Formula, Space group, System, Method, Remark, Result
Na3TaS4, I-42m, "(100) surface, 15.4 Å film", WC, -, EA 3.53 eV
MnCuGa, P-6m2, "(11-20)-oriented surface, slab thickness = 4.1 Å", r²SCAN, -, electronic DOS in a window of about ±0.2 eV centered on the Fermi energy 0.605 states/eV per atom; spin polarisation in the vicinity of the Fermi level -54.63 %; maximum site-projected spin moment 3.852 μB
TaAu, -, "thin (101)-oriented layer, ≈12-Å-thick layer, film plane {111} in the underlying cubic frame, outermost Ta exchanged for Nb", HSE06, -, calculated energy gap 0.00 eV
MoPd2Au2, P-3m1, -, PET-OMat-S (machine-learned potential), -, bulk elastic modulus 154 GPa
ZrTi3Nb3, -, "thin (001)-oriented layer, ~15 Å thick, indexed on the ordered crystal's axes, outermost Zr replaced by Sc", PBEsol, -, work function 3.23 eV
BaCaSi, Pnma, "(010)-oriented surface, slab thickness = 7.5 Å", HSE06, -, calculated minimum vertical band gap 0.474 eV
Ba3Mg2In7, C2/m, "Vac_In[0] defect (7-fold site), supercell size: 36 atoms, reference: pure elements", vdW-DF2, doubtful: it includes the strain energy of another functional's geometry, defect formation energy 0.28 eV
PtPd8Sn2, Immm, -, r²SCAN-L, -, calculated energy gap 0.00 eV
Li2CaMgCl6, R3, "Zn_Ca defect, 1/4 substitution", LDA, -, calculated widest band gap in the vicinity of the Fermi level 4.418 eV; calculated occupied-unoccupied gap 4.418 eV
BaNiCu2, R3m, "(11-20)-oriented surface, slab thickness = 8.3 Å", MS0, -, work function 2.68 eV
Pd7AlGe2, I4/mmm, "(100)-oriented surface, slab thickness = 8.0 Å", r²SCAN+D3(BJ)-ATM, -, electronic DOS in a window of about ±0.2 eV centered on the Fermi energy 0.357 states/eV per atom
MnRhAsO, P4/nmm, "neutral N interstitial, 32-atom cell", PBEsol+DMFT, -, maximum dynamically screened moment of a d shell in the paramagnetic state 4.674 μB; largest instantaneous d-shell magnetic moment 4.707 μB